Simulation summary

We ran DFT-r2SCAN on orthorhombic Cr3B4 (#71) and found that its 0 K compliance matrix element S11 is 2.05 1/TPa, its 0 K compliance matrix element S22 is 4.01 1/TPa, its 0 K compliance matrix element S33 is 1.90 1/TPa, its 0 K compliance matrix element S12 is -0.79 1/TPa, its 0 K compliance matrix element S13 is -0.17 1/TPa and its 0 K compliance matrix element S23 is -0.55 1/TPa. We ran r²SCAN+U on monoclinic HfMnSr2O6 (#12) and found that its rms displacement u_rms of Sr along [100] at T = 298 K is 0.080 angstrom, its rms displacement u_rms of Sr along [010] at T = 298 K is 0.083 angstrom, its rms thermal displacement of Sr atoms parallel to c at 298 K is 0.079 angstrom, its rms displacement u_rms of Mn along [100] at T = 298 K is 0.051 angstrom, its rms displacement u_rms of Mn along [010] at T = 298 K is 0.050 angstrom and its rms thermal displacement of Mn atoms parallel to c at 298 K is 0.050 angstrom. When monoclinic C12H18BaN8O10 (#5) is calculated with DFT-HSE06, the ion-clamped dielectric constant is 2.57, the optical index n is 1.60, the birefringence Δn is 0.120, the optical reflectivity at photon energies below E_g is 0.054 and the electronic polarizability is 37.3 Å³ per formula unit. We ran r²SCAN+rVV10 on hexagonal MnNa6Te4 (#186) and found that its P_s is 2.9 μC/cm2, its switching energy barrier ΔE (upper limit) is 37.3 meV/atom, its upper bound on the polar well depth is 37.3 meV/atom and its nonpolar reference energy per atom above the polar state is 37.3 meV/atom. We ran DFT-PBEsol on tetragonal MnLaGe (#129) and found that its electronic mean free path λ at room temperature weighted by contribution to the current is 4.3 nm and its unsigned degree of spin polarization of the electric current is 0.0 %. We ran DFT-r2SCAN on HfAuAl (F-43m) and found that its highest linear electro-optical (Pockels) coefficient is 2.72 pm/V, its max. electro-optic FOM (n³r) is 202 pm/V, its largest n³r divided by the dielectric constant along the field is 9.65 pm/V and its optical index n is 4.204. We ran r²SCAN+rVV10 on rhombohedral In2Zn3Se6 (#146) and found that its maximum phonon wavenumber is 251 1/cm, its highest Γ-point LO phonon wavenumber is 251 1/cm, its DOS-weighted average phonon frequency ω_av is 145 1/cm, its Debye temperature from the mean phonon frequency is 277 K, its widest gap in the phonon density of states is 19 1/cm and its zero-point energy (ZPE) is 26.9 meV/atom. When La2ScAlO6 (P21/c) (at 300 K) is calculated with DFT-r2SCAN, the phonon thermal conductivity (κ_ph) is 4.8 W/m·K, the κ_L (isotopically pure) is 4.8 W/m·K, the lattice thermal conductivity of a polycrystal with 100 nm grains is 3.4 W/m·K, the lattice thermal diffusivity is 1.8 mm²/s, the isochoric volumetric heat capacity is 2.68 MJ/(m³ K) and the heat-capacity-weighted phonon–phonon linewidth in per cent of frequency is 2.4. When gordonite (MgAl2(PO4)2(OH)2·8H2O) is calculated with DFT-r2SCAN (remark: without LO-TO splitting), the maximum zone-center phonon frequency (no LO-TO splitting) is 3741 1/cm. We ran DFT-r2SCAN on rhombohedral Co3Ta (#166) and found that its phonon free energy at 50 K is 35 meV/atom, its phonon free energy at 100 K is 33 meV/atom, its phonon free energy at 200 K is 17 meV/atom, its phonon free energy at 298 K is -9 meV/atom, its phonon free energy at 600 K is -130 meV/atom and its phonon free energy at 1000 K is -351 meV/atom. We ran r²SCAN+rVV10 on BaYAgTe3 (Cmcm) (at 300 K) and found that its median speed of the phonons responsible for heat conduction along the hardest heat-flow direction is 1.5 km s⁻¹ and its median τ_ph (heat carriers, lowest-κ direction) is 26 ps. We ran HSE06 + SOC on conduction electrons in spinel mercury indium sulfide and found that its Seebeck coefficient at 900 K and a carrier concentration of 1e+18 cm⁻³ is -354 μV/K and its Seebeck coefficient at 900 K and a carrier concentration of 1e+19 cm⁻³ is -172 μV/K.